Calculated properties

When PdNi2InSb in P3m1 is calculated with DFT-r2SCAN, the density of states N(E) averaged over approximately E_F ± 0.2 eV is 0.519 states/eV per atom. We ran DFT-HSE06 on β-Al2TiO5 (-1% uniaxial strain along [001]) and found that its computed bandgap energy is 4.72 eV. We ran DFT-PBEsol on ordered Mg0.5Cd0.25Zn0.25Te in P-4m2 and found that its directional harmonic mean hole mass ⟨1/m_h*⟩⁻¹ is 0.293 m_0, its modulus of rigidity (Hill average) is 14.34 GPa, its VRH-averaged elastic modulus E is 38.51 GPa, its single-crystal elastic constant C11 is 64.61 GPa and its single-crystal elastic constant C12 is 22.71 GPa. When Hf2ZrVZn2Ga2 in C222 is calculated with DFT-HSE06, the atomic volume is 17.1 Å³ per atom. We ran DFT-r2SCAN on ScHOSe in P2_1/m and found that its formation energy from the elements is -2.01 eV per atom. We ran DFT-PBEsol on vanadium silver silicide (VAgSi2) in P4/mmm (remark: doubtful) and found that its average electron speed at the Fermi level is 3.388 10⁵ m/s. When barium zirconium selenide (BaZrSe3) in Cmmm is calculated with DFT-PBEsol, the formation energy from the elements is -1.60 eV per atom. When barium cobalt arsenide (BaCo2As2) in Fmmm is calculated with PBEsol+DMFT, the max. long-lived d moment (PM state) is 0.286 Bohr magnetons, the largest instantaneous d-shell moment m_inst is 1.449 Bohr magnetons and the quasiparticle mass enhancement is 1.412. We ran DFT-r2SCAN on ordered FrNaTe0.75Se0.25 in I4mm (+3% uniaxial strain along [110]) (remark: without LO-TO splitting) and found that its highest phonon wavenumber at q = 0 (without LO–TO splitting) is 182 cm^-1. We ran DFT-PBEsol on intermetallic CaYIrRh3 in R3m (remark: without LO-TO splitting) and found that its highest phonon wavenumber at q = 0 (without LO–TO splitting) is 264 cm^-1. When MgCdZnO3 in P3m1 (-1.5% biaxial strain in the (0001) plane) is calculated with B1WC, the computed minimum direct band gap is 1.801 eV. We ran DFT-r2SCAN on mercury tin selenide (HgSnSe) in P3m1 and found that its atomic volume is 29.1 Å³ per atom.